Q: What does ωB97M-V//ωB97X-D3(BJ) give for the gas-phase dissociation YCl2(OEt)⁻ → YCl2 + OEt⁻ (remark: not checked against measurements)?
A: The D(0 K) is 4.49 eV.

Task: estimate the ωB97M-V//ωB97X-D3(BJ) result for the gas-phase dissociation nPrCHO⁺ → CH3CH2CHCHO⁺ (rearranged) + H (parent molecule: butanal) (remark: not checked against measurements).
Answer: D(0 K) 0.88 eV

Q: What does ωB97M-V//ωB97X-D3(BJ) give for CO⁺ formation by elimination of neutral Co(NO) from gas-phase Co(CO)(NO)⁺ (remark: not checked against measurements; spin-contaminated; a ground state's spin is unsure; lacks the spin-orbit correction)?
A: The D(0 K) is 8.65 eV.

Task: estimate the ωB97M-V//ωB97X-D3(BJ) result for anion dissociation (SeHI⁻ → SeH⁻ + I, gas phase) (remark: not checked against measurements).
Answer: D(0 K) 1.45 eV

Q: What does ωB97M-V//ωB97X-D3(BJ) give for TeHCl⁺ → Cl⁺ + TeH in the gas phase (remark: not checked against measurements)?
A: The D(0 K) is 6.54 eV.

Q: What does ωB97M-V//ωB97X-D3(BJ) give for NH2⁺ formation by elimination of neutral HfCl(NH2) from gas-phase HfCl(NH2)2⁺ (remark: not checked against measurements; the spin-orbit correction may lower a closed shell slightly too much)?
A: The D(0 K) is 9.05 eV.

Task: estimate the ωB97M-V//ωB97X-D3(BJ) result for the gas-phase dissociation ZrCpF3⁻ → ZrCpF2⁻ + F (remark: not checked against measurements).
Answer: D(0 K) 6.19 eV

Q: What does ωB97M-V//ωB97X-D3(BJ) give for the gas-phase dissociation TiEt⁻ → Ti⁻ + C2H5 (remark: not checked against measurements)?
A: The D(0 K) is 2.51 eV.

Q: What does ωB97M-V//ωB97X-D3(BJ) give for the gas-phase dissociation RhMe⁻ → Rh + CH3⁻ (remark: not checked against measurements; a ground state's spin is unsure; an atom's spin-orbit lowering may be too small)?
A: The D(0 K) is 3.19 eV.

Q: What does ωB97M-V//ωB97X-D3(BJ) give for the gas-phase dissociation GaH3(SMe2)⁺ (in loosely held pieces) → GaH2(SMe2)⁺ + H (remark: not checked against measurements; DFT may falsely share the charge between the ion's pieces)?
A: The D(0 K) is 0.35 eV.

Task: estimate the ωB97M-V//ωB97X-D3(BJ) result for the gas-phase dissociation MgH(NHMe)⁺ → Mg(NHMe)⁺ + H (remark: not checked against measurements).
Answer: D(0 K) 2.27 eV

Q: What does ωB97M-V//ωB97X-D3(BJ) give for the gas-phase dissociation Ba(OH)2⁻ → Ba(OH)⁻ + OH (remark: not checked against measurements)?
A: The D(0 K) is 4.13 eV.

Task: estimate the ωB97M-V//ωB97X-D3(BJ) result for AsOCl2⁺ → AsCl2⁺ + O (gas phase) (remark: not checked against measurements).
Answer: D(0 K) 2.18 eV

Task: estimate the ωB97M-V//ωB97X-D3(BJ) result for the gas-phase dissociation Hdmap⁺ → CH2NMe2⁺ + CH3CHOH (parent molecule: 1-dimethylamino-2-propanol) (remark: not checked against measurements).
Answer: D(0 K) 1.32 eV

Q: What does ωB97M-V//ωB97X-D3(BJ) give for the gas-phase dissociation MoCpH(CO)2⁻ → MoH(CO)2⁻ + Cp (remark: not checked against measurements; a ground state's spin is unsure)?
A: The D(0 K) is 4.60 eV.

Task: estimate the ωB97M-V//ωB97X-D3(BJ) result for the gas-phase dissociation InH(OEt)⁻ → In(OEt)⁻ + H (remark: not checked against measurements).
Answer: D(0 K) 2.63 eV

Q: What does ωB97M-V//ωB97X-D3(BJ) give for the gas-phase dissociation AlH2(NEtMe2)⁻ → AlH(NEtMe2)⁻ (as loosely held pieces) + H (remark: not checked against measurements)?
A: The D(0 K) is 3.20 eV.

Task: estimate the ωB97M-V//ωB97X-D3(BJ) result for the gas-phase dissociation AsH2⁺ → AsH⁺ + H (remark: not checked against measurements).
Answer: D(0 K) 3.06 eV

Q: What does ωB97M-V//ωB97X-D3(BJ) give for anion dissociation (TaH5⁻ → TaH4⁻ + H, gas phase) (remark: not checked against measurements)?
A: The D(0 K) is 2.74 eV.

Task: estimate the ωB97M-V//ωB97X-D3(BJ) result for the gas-phase dissociation InH(NMe3)⁺ → In(NMe3)⁺ + H (remark: not checked against measurements).
Answer: D(0 K) 0.70 eV

Q: What does ωB97M-V//ωB97X-D3(BJ) give for the gas-phase dissociation GeH2F2⁺ → GeHF2⁺ + H (remark: not checked against measurements)?
A: The D(0 K) is 0.30 eV.

Q: What does ωB97M-V//ωB97X-D3(BJ) give for the gas-phase dissociation BMe3(AsH3)⁺ → BMe2(AsH3)⁺ + CH3 (remark: not checked against measurements)?
A: The D(0 K) is 0.34 eV.

Task: estimate the ωB97M-V//ωB97X-D3(BJ) result for the gas-phase dissociation FeCl(CO)2⁺ → FeCl(CO) + CO⁺ (remark: not checked against measurements).
Answer: D(0 K) 7.27 eV

Q: What does ωB97M-V//ωB97X-D3(BJ) give for gas-phase elimination of an atomic fluorine anion from AlF3(CO)⁻ to leave AlF2(CO) (remark: not checked against measurements)?
A: The D(0 K) is 4.81 eV.

Task: estimate the ωB97M-V//ωB97X-D3(BJ) result for anion dissociation (IrF2Cl2⁻ → IrF2Cl⁻ + Cl, gas phase) (remark: not checked against measurements; a ground state's spin is unsure).
Answer: D(0 K) 3.86 eV

Q: What does ωB97M-V//ωB97X-D3(BJ) give for the gas-phase dissociation Cp⁻ → C5H4⁻ (SMILES [C]1C=CC=C1) + H (parent molecule: cyclopentadienyl radical) (remark: not checked against measurements)?
A: The D(0 K) is 4.92 eV.

Q: What does ωB97M-V//ωB97X-D3(BJ) give for SiH3⁺ formation by elimination of neutral LaCl2 from gas-phase La(SiH3)Cl2⁺ (remark: not checked against measurements)?
A: The D(0 K) is 2.71 eV.

Task: estimate the ωB97M-V//ωB97X-D3(BJ) result for PF3⁺ formation by elimination of neutral Mo(CO)4 from gas-phase Mo(CO)4(PF3)⁺ (remark: not checked against measurements; far from the other functionals).
Answer: D(0 K) 4.94 eV

Task: estimate the ωB97M-V//ωB97X-D3(BJ) result for the gas-phase dissociation WF3Cl2⁺ → WF2Cl2⁺ + F (remark: not checked against measurements).
Answer: D(0 K) 4.15 eV

Q: What does ωB97M-V//ωB97X-D3(BJ) give for removal of one neutral AsH3 fragment from the free NiCl2(AsH3)⁻ ion to leave NiCl2⁻ (remark: not checked against measurements)?
A: The D(0 K) is 0.17 eV.

Q: What does ωB97M-V//ωB97X-D3(BJ) give for the gas-phase dissociation PMe2(NHMe)⁺ → PMe2⁺ + NHMe (remark: not checked against measurements)?
A: The D(0 K) is 3.67 eV.

Q: What does ωB97M-V//ωB97X-D3(BJ) give for gas-phase elimination of an atomic chlorine anion from RhCl2(OH)⁻ to leave RhCl(OH) (remark: not checked against measurements)?
A: The D(0 K) is 2.37 eV.